Crystal, Symmetry, System, Method, Remark, Result
polar orthorhombic (Pca21) ZrO2 with Ca on 6.25% of the cation sites and compensating vacancies on 3.12% of the O sites, -, "on a (111) polar-phase template at 0% epitaxial strain, in its own energetically favored orientation, one Zr30Ca2O62 quasirandom configuration", r2SCAN+rVV10, the best-oriented polar phase is strongly distorted, "Q_Bader(Ca), mean 1.60 e; Q_Bader(Zr), mean 2.69 e; Q_Bader(O), mean -1.35 e"
monoclinic hafnium oxide, -, "zirconium–titanium defect pair (Zr_Hf–Ti_Hf), charge -1, spin 1/2, about C1 symmetry, nucleus: Zr with 7 O at 2.03 to 2.29 Å, part of the defect, 3.85 Å from the atom with the most spin", r2SCAN on HSE06 geometries, hardly checked against measurements for such a metal; the isotropic part lacks core polarization; in a test radical the isotropic part was over 25% off the all-electron value, ⁹¹Zr anisotropic hyperfine coupling constant b (A∥ = a + 2b) -0.29 MHz
silicon (Si), -, "substitutional barium dopant (Ba_Si), defect charge +1, spin moment 1 μB, off-site Ba configuration, n_def = 1×10²⁰ cm⁻³, scattering by free carriers excluded", HSE06 (partly with r2SCAN force constants) + T-matrix and Boltzmann transport, "the same calculation in r2SCAN missed its lab check on dopants that give free carriers; leaves out scattering by the defect's spin or reorientation; from a small supercell, whose images affect the defect strongly; rough, as an atom is too loosely held to be harmonic", average phonon-defect scattering rate at 1 THz due to the mass difference only 0.48 ns⁻¹; average phonon-defect scattering rate at 1.5 THz due to the mass difference only 3.5 ns⁻¹; average phonon-defect scattering rate at 2 THz due to the mass difference only 22 ns⁻¹; average phonon-defect scattering rate at 3 THz due to the mass difference only 320 ns⁻¹; average phonon-defect scattering rate at 4 THz due to the mass difference only 85 ns⁻¹; average phonon-defect scattering rate at 6 THz due to the mass difference only 65 ns⁻¹
ordered Ga0.125Al0.875N, Cm, "platinum interstitial (Pt_i), atomically ordered alloy", DFT-HSE06, a lower state may be missing; not converged with the cell's size; this method missed its lab check on levels, "zero-phonon line for electron capture in charge state +1 3.42 eV; dFC (electron capture, initial charge state +1) 1.12 eV; luminescence peak if a centre of charge +1 captures an electron radiatively 2.30 eV; emission linewidth at room temperature for electron capture by the +1 charge state 0.67 eV"
gaseous Pt(CO)3(NMe3)⁻, -, "doublet, in loosely held pieces, anion of: tricarbonyl(trimethylamine)platinum", ωB97X-D3(BJ), -, ZPE 3.923 eV
Ga vacancy near the pseudomorphic Al0.5Ga0.5N/GaN(0001) interface, -, "interface 2: N-polar GaN(000-1) in contact with Al0.5Ga0.5N, site 1.0 Å into Al0.5Ga0.5N with 4 N neighbours", DFT-HSE06, one site in one model; this method missed its lab check, isotropic 14N hyperfine parameter at the most spin-polarized atom in charge state 0 10.5 MHz
Al3Hf, I4/mmm, "free-standing [001] nanowire (d = 0.94 nm), D022, Al27Hf9 per repeat unit (36 atoms), T = 300 K, conduction along the nanowire axis", RPBE on rescaled r2SCAN geometries, not checked against measurements; partly reconstructed from the ideal cut; a lower structure may have been missed, ballistic quantum conductance at ΔEF = -0.2 eV 1.97 G₀; ballistic quantum conductance at ΔEF = -0.1 eV 2.09 G₀; ballistic quantum conductance at ΔEF = +0.1 eV 1.08 G₀; ballistic quantum conductance at ΔEF = +0.2 eV 1.71 G₀
antipolar o-Hf0.5Zr0.5O2 (Pbca) with 6.25% of cation sites occupied by Sr and 12.5% by Ta, -, "0 GPa, Hf13Zr13Ta4Sr2O64 quasirandom supercell, single configuration", DFT (LDA), not checked against measurements, "energy difference from the polar Pca2_1 phase, E − E(Pca2_1) -15.3 meV per formula unit"
the gas-phase protolysis WCl5 + CH3C(O)OH → W(CH3C(O)O)Cl4 + HCl, -, -, transition-state theory with Eckart tunneling on r2SCAN-D4//ωB97X-D3(BJ), "the same calculation in ωB97M-V missed its lab check on rates; part of the path wasn't followed, so the barrier may be higher; overstated, as the saddle lies below the reactants; strong spin-orbit coupling is left out", log10 of the high-pressure-limit rate constant (cm³ molecule⁻¹ s⁻¹) at 100 °C -13.7; log10 of the high-pressure-limit rate constant (cm³ molecule⁻¹ s⁻¹) at 200 °C -13.8; log10 of the high-pressure-limit rate constant (cm³ molecule⁻¹ s⁻¹) at 300 °C -13.8; log10 of the high-pressure-limit rate constant (cm³ molecule⁻¹ s⁻¹) at 400 °C -13.7
amorphous oxide with a metal composition of In:Ga:Zn = 2:1:3, -, "Zn atom (bonded to 4 O at 1.94 to 2.09 Å), non-defective cell, melt-quench realization 6", LAK on r2SCAN geometries, such values missed their lab check; a learned potential made the glass, ⁶⁷Zn quadrupolar coupling constant C_Q -12.7 MHz
"single Ge adatom on Ge(100)-(2×1), with one H on each dimer atom", -, -, transition-state theory on rev-vdW-DF2, "the same calculation in r2SCAN+rVV10 missed its lab check on barriers; the prefactor is assumed, and may be tenfold off", "rate constant k_hop(25 °C) per path, easiest direction 3.6e-05 s⁻¹; rate constant k_hop(100 °C) per path, easiest direction 0.13 s⁻¹; rate constant k_hop(250 °C) per path, easiest direction 1600 s⁻¹; rate constant k_hop(400 °C) per path, easiest direction 320000 s⁻¹"
interstitial hydrogen near the 4H-SiC(1-100)/SiO2 interface, -, "1.8 Å inside a-SiO2 from interface 2, coordinated by 1 O (q = +1) or 1 C (q = -1)", TASK, "one site in one model; the H stays a proton, with its electrons on the stack's own atoms; the same calculation in HSE06 missed its lab check", +1/0 CTL referenced to the 4H-SiC VBM 0.17 eV
a bilayer of PtSSe (Se-Pt-S from the bottom) on PtSe2 midway between AbC AbC and AbC BcA stacking, -, "sites lettered from the bottom, anions in capitals, strained to a common lattice", optB86b-vdW, not checked against measurements, electrostatic potential offset between vacuum plateaus (top minus bottom) -698.9 mV
A-type lanthanum oxide, -, "oxygen–germanium defect pair (O_i–Ge_La), charge +2, spin 1/2, about C1 symmetry, nucleus: O with 4 La at 2.35 to 2.41 Å and 1 O at 2.57 Å, 2.57 Å from the atom with the most spin", DFT-HSE06, "the sign means little, as η is near 1", ¹⁷O quadrupolar coupling constant CQ -0.35 MHz; η 0.98
dissociation of adsorbed SiClN(CH3)2 to adsorbed N(CH3)2 and SiCl on Sc/Si-terminated ScSi(010) (c < a < b setting), -, -, rev-vdW-DF2, not checked against measurements; a bond is so stretched that an adsorbate may be little more than its pieces, ΔEr (each adsorbed species calculated separately) -0.83 eV
RuO2, P42/mnm, "rutile-type structure, in shear on (010) along [001], other stresses relaxed", DFT-r2SCAN, "run without spin, though a magnetic state lies lower at the highest stress", strain perpendicular to the slip plane at a shear strain of 21% 3.0 %; strain perpendicular to the slip plane at a shear strain of 24.5% 3.9 %
monoclinic zirconia, P21/c, "gallium–carbon defect pair (Ga_Zr–C_O), charge +2, spin 1/2, on the O site with 3 Zr at a mean 2.09 Å, about C1 symmetry, nucleus: Ga with 1 C at 1.90 Å and 4 O at 1.93 to 2.04 Å, part of the defect, 1.9 Å from the atom with the most spin", DD-PBE0 on HSE06 geometries, -, ⁶⁹Ga quadrupolar coupling constant CQ -28.7 MHz; net unpaired spin inside the atomic Voronoi polyhedron 0.033 electrons
CoSi2(111) (Si/Co/Si trilayer termination) + 0.9 O/nm² (adsorbed on the bare surface), -, "removal of one surface atom as SiO(g), simulation cell with a 1.10 nm² cross-section parallel to the surface", RPBE//r2SCAN+rVV10, not checked against measurements; an upper bound, "E_removal (easiest site found, any ligands from the surface) 2.33 eV"
"SiH2CH3(ads) on NiSi2(111) (Si-term., 7.8 CO/nm² preadsorbed)", -, 1.15 nm² of surface per periodic cell, rev-vdW-DF2, the surface itself rearranges; the layer rearranges into a lower form than its reference; an adsorbed state may be short-lived; the layer has a lower arrangement that the search missed; the layer is metastable, shortest bond between an Si atom of the adsorbate and an Si atom of the surface 2.36 Å; d_C–H of the adsorbed species 1.10 Å; d_C–Si of the adsorbed species 1.88 Å; d_Si–H of the adsorbed species 1.50 Å
solid La(C12H19)3 (C12H19 has SMILES Cc1c(C)c(C)[c-](C(C)C)c1C), -, "molecular crystal, space group C2/c, 4 formula units per primitive cell", rev-vdW-DF2, -, density 1.353 g/cc; lattice parameter along the unique axis 10.200 Å
cadmium telluride (CdTe), -, ruthenium interstitial (Ru_i), DFT-HSE06, -, "shortest Ru–Te bond length, q = +2 2.70 Å; shortest Ru–Te bond length, q = +1 2.80 Å; shortest Ru–Cd bond length, q = 0 2.61 Å"
a-HfO2-coated a-InGa3Zn2O8, -, Ga atom (bonded to 3 O at 1.83 to 1.84 Å and 1 N at 1.87 Å; bonded to the added N; 6.8 Å into the amorphous InGa3Zn2O8 from the interface) at N on O's site with added H (charge 0; 4.9 Å into the amorphous InGa3Zn2O8 from the interface) in a stack, HSE06 ΔSCF, atoms' shifts narrowly missed their lab check; one small model of the interface; includes a wider rearrangement of the stack, gallium 2p binding energy minus its average over the interior of the amorphous InGa3Zn2O8 lacking the defect -0.72 eV
amorphous In2O3, -, "In atom (bonded to 6 O; 3.75 Å from the defect) at interstitial H (charge -1; as H on metal; nearest metals In at 1.9 Å, In at 2.7 Å, In at 2.9 Å, In at 3.1 Å and In at 3.2 Å)", HSE06 on r2SCAN geometries, "such values missed their lab check, which had only other elements; a learned potential made the glass; usually not the lowest form at this charge", indium-115 quadrupolar coupling C_Q 133 MHz
homogeneous gas-phase protolytic reaction between VOCl3 and N2H4 producing VO(NH2NH)Cl2 and HCl, -, -, ωB97X-D3(BJ), -, reaction entropy change ΔS at 298 K and a pressure of 1 bar -18.7 J/(mol K); zero-point energy difference (products minus reactants) -9.5 kJ/mol
Al, Fm-3m, interstitial F next to a vacancy of Al, RPBE, not checked against measurements, defect formation energy relative to the lowest-energy F site 0.00 eV
tantalum nitride (TaN), P-6m2, "indium atom occupying a nitrogen lattice site (In_N), chemical potentials bounded by the elemental phases or spontaneous vacancy formation, competing compounds not considered", optB86b-vdW on r2SCAN geometries, not checked against measurements; may not be converged with the cell's size, "In impurity formation energy in the Ta-rich limit, referenced to bulk In 10.72 eV; In impurity formation energy in the N-rich limit, referenced to bulk In 13.38 eV"
initially bare (110)-oriented rutile GeO2 after replacement of 0.9 × 10¹⁴ O atoms/cm² with 2 Cl per atom removed, -, simulation cell with a 1.07 nm² cross-section parallel to the surface, r2SCAN+rVV10, from a provisional projection; sensitive to the slab's thickness, "⟨ICOHP⟩ of intact Ge–O back bonds, before modification, surface Ge sites taking up 1 added Cl -5.55 eV; mean ICOHP of remaining germanium–oxygen back bonds after the modification at surface Ge attached to 1 added Cl -5.54 eV"
W interstitial in a-HfO2, -, "charge state +5, averaged over cells", DFT-r2SCAN, a learned potential made the glass, Bader charge of W in the initial-state minimum before the hop 2.76 e; total magnetisation at the starting point of the migration path 1 Bohr magnetons; distance from W to its nearest atom at the start of migration 1.83 Å; strain energy of the amorphous host at the initial state of the hop 12.12 eV
gallium nitride (GaN), -, "fluorine–zinc defect pair (F_i–Zn_Ga), charge 0, C1 symmetry, local vibrational mode: the highest of 2, mainly a stretch of N-F", DFT-r2SCAN, the structure may be metastable in r2SCAN; may lie within the host's longitudinal optical band, harmonic ¹⁴N → ¹⁵N isotope shift for an N atom 1.52 Å from the defect F atom -7.0 cm-1
rutile (titanium dioxide), -, "nickel atom occupying a titanium lattice site (Ni_Ti), N↑ − N↓ equivalent to 1 μB at q = -1 and 2 μB at q = -2", DFT-r2SCAN, depends on the cell's size; this method missed its lab check, (1-/2-) double acceptor level above the valence band 0.58 eV; (1-/2-) double acceptor level below the conduction band 1.63 eV
amorphous oxide with a metal composition of In:Ga:Zn = 1:3:6, -, "O atom (bonded to 1 In, 1 Ga and 1 Zn; 3.30 Å from the defect) at an O vacancy (charge +2; the missing O was bonded to 4 Zn; nearest metals Zn at 2.1 Å, Zn at 2.6 Å, Zn at 2.8 Å, Zn at 2.9 Å and Ga at 3.5 Å)", DFT-r2SCAN, such values missed their lab check; a learned potential made the glass, C_Q (e²qQ/h) of ¹⁷O 5.09 MHz; quadrupole asymmetry parameter η 0.10
aqueous cleavage of the Si-O bond of Si(OH)2-O in the ring Si(OH)2O(SiH2O)4 (a cluster model of SiO2) by HF2⁻ with NH4⁺, -, associative route in 1 M pre-associated etchant with 3 extra explicit solvent waters, PBE0-D3(BJ)/SMD//B3LYP-D4, this method missed its lab check, "Gibbs free energy of association of the separated reactants into the reactant complex at 25 °C 2.9 kJ/mol; ΔG‡(TS1) vs. separated reactants (Si–F formation, 25 °C) 45.7 kJ/mol; relative free energy ΔG of the adduct IM1 at 25 °C (separated reactants taken as zero) 26.3 kJ/mol; free energy of intermediate 2 (an adduct) with respect to the isolated reactants at 25 °C 33.5 kJ/mol; ΔG‡ for Si-O bond cleavage via TS3 measured from the separated reactants at 25 °C 43.5 kJ/mol; Gibbs free energy change from the separated reactants to the product complex at 25 °C 8.9 kJ/mol"